At the WC level, CoRu2Cu (P4/mmm) (remark: doubtful) shows a magnetization M of 0.15 μB/atom.
At the DFT (r2SCAN) level, AuCu2GaHf4 (R-3m) shows a mean atomic volume of 17.8 Å³/atom.
According to hybrid DFT (HSE06), CrFeO6Sr4 (C2/m) (-0.8% [001] uniaxial strain) has a maximum spin magnetic moment on a single atom of 3.487 Bohr magnetons.
According to AM05, BiGa2O5 (C2/c) (remark: doubtful: it includes the strain energy of another functional's geometry) has a ΔEf of -1.39 eV per atom.
According to rev-vdW-DF2, a 2D sheet of Nb2PdSe6 (lattice fixed to that of PdNb2S6) has a work function φ of 5.13 eV.
According to DFT (PBEsol), Al4Co2Ir3Rh (Amm2) has a ΔEf of -0.55 eV per atom.
According to DFT (r2SCAN), Mg4CuO5 (Immm) has a ΔEf of -2.54 eV per atom.
According to DD-PBE0, LiAsO2 (lithium metaarsenite) (P4/nmm) has a calculated band gap of 1.29 eV.
At the SCAN level, C18H10Cl2N2 (P21/c) (remark: doubtful: it includes the strain energy of another functional's geometry) shows a ΔEf of -0.08 eV per atom.
According to rev-vdW-DF2, CuI6Ir (C2/m) has a theoretical density of 6.594 g/cm³, a nearest-neighbor distance averaged over all atoms of 2.640 Å, a lattice parameter a of 7.109 Å, a unit cell dimension b of 11.11 Å, a lattice constant c of 7.106 Å and an angle between the a and c axes of the conventional cell of 114.1 deg.
According to DFT (r2SCAN), Al4Co2CuRu (I4/mmm) (-0.75% isotropic strain within the (001) plane) has a perpendicular strain ε⊥ along the (001) normal of 0.883 %.
According to DFT (r2SCAN), AuCd5Ga4 (R-3m) has a ΔEf of 0.06 eV per atom.
According to DFT (PBEsol), Al2BaO8Sn2 (P-3) has a ΔEf of -2.35 eV per atom.
According to hybrid DFT (HSE06), Cu2LuMg (Cmcm) has a mean atomic volume of 19.2 Å³/atom.
At the Stillinger-Weber (force field) level, ZnTe (F-43m) (+3.6% shear strain between [110] and [001]) shows a strain energy Es of 2.648 meV atom⁻¹ and a shear stress component of 0.842 GPa.
According to DFT (PBEsol), YNbSe4 (I41/a) has a ΔEf of -0.99 eV per atom.
According to MS-B86bl, CdFO2Sb (P21/m) (+1% [010] uniaxial strain) has a calculated band gap of 2.33 eV.
According to DFT (r2SCAN), Cd3Se3Te2Zn2 (Cm) (-0.75% [100] uniaxial strain) has a lattice parameter a of 22.39 Å, a unit cell dimension b of 4.318 Å, a lattice constant c of 6.122 Å, a theoretical density of 5.585 g/cm³, a nearest-neighbor distance averaged over all atoms of 2.570 Å and a shortest Se nearest-neighbour distance of 2.455 Å.
At the GAM level, CuO8P2Zn2 (P-1) shows a maximum spin magnetic moment on a single atom of 0.573 Bohr magnetons.
At the PET-OMat-S (machine-learned potential) level, Mg2SiSe4 (Fd-3m) shows a compression modulus of 59 GPa.
According to HSE06+D3(BJ), CH4P2O (P-421m) (at 3 GPa) has an effective mass of electrons of 0.98 m₀.
At the optB88-vdW level, Cu4LiNi7 (Pmm2) shows a magnetization M of 0.17 μB/atom.
According to optB88-vdW, HgMg2SSe3Zn (Pm) has an effective mass of electrons of 0.11 m₀.
At the r2SCAN+D3(BJ) level, NbS4W (P-6m2) shows a theoretical density of 6.021 g/cm³, a nearest-neighbor distance averaged over all atoms of 2.436 Å, a lattice parameter a of 3.247 Å, a lattice constant c of 12.24 Å and a ⟨d⟩ from the Nb site to its 6 NNs of 2.451 Å.